Mo3S4 (space group P21/m, no. 11) by r2SCAN meta-GGA → ΔH_f -0.7 eV per atom
MnLa2O4 (space group Cmce, no. 64), double counting: following, kelvin: 600 by PBEsol+DMFT at 600 K → magnetic-ion share of the DMFT DOS at the gap edge where that share is smaller (0 if gapless or if a wide band sets the gap) 1 %
Lu3H2Te3F (space group P-62m, no. 189) by r2SCAN+rVV10 → magnetic moment per atom 0.0 μB per atom
γ-MoC (space group P-6m2) by r2SCAN meta-GGA → ΔH_f -0.2 eV per atom [experiment: formation enthalpy = -8.4 kJ/mol, or -0.0435 eV/atom (simple hexagonal, 298 K)]
Au2In (space group Pnma) by r2SCAN meta-GGA → shear modulus G 20 GPa, Young's modulus 55 GPa
HfNaI5 (space group Cmmm, no. 65) by r2SCAN meta-GGA → density 3.82 g/cm3, energy above the convex hull of competing phases 174 meV per atom, cohesive energy of the solid 2.97 eV per atom
RuCrBa2O6 (space group P63mc, no. 186), double counting: following, kelvin: 600 by PBEsol+DMFT at 600 K → magnetic-ion share of the DMFT DOS at the gap edge where that share is smaller (0 if gapless or if a wide band sets the gap) 44 %
V4Cs2O9 (space group I-42d, no. 122) by r2SCAN+U → ΔH_f -2.5 eV per atom
potassium hexafluoroarsenate(V) (KAsF6) (space group F-43m, no. 216) by PBE0 → ΔH_f -2.5 eV per atom
TaI3Cl2 (space group P-1, no. 2) by HSE06 hybrid DFT → computed VBM–CBM gap 2.0 eV
InKTe2 (space group I4/mcm, no. 140), element: K by PBEsol, harmonic → lowest non-acoustic phonon frequency at Γ using the PBEsol functional (negative values denote imaginary modes) 46 1/cm, highest Γ-point phonon frequency without LO-TO splitting (PBEsol) 184 1/cm, PBEsol frequency of the softest cell-doubling mode (negative values denote imaginary modes) 26 1/cm, most negative phonon frequency (PBEsol, 0 if no imaginary modes) 0 1/cm, maximum lattice vibrational frequency at the PBEsol level 187 1/cm, average phonon wavenumber in GGA-PBEsol 96 1/cm
Cd3Si13P12Cl10 (space group P-3) by r2SCAN+rVV10 → ΔH_f -0.6 eV per atom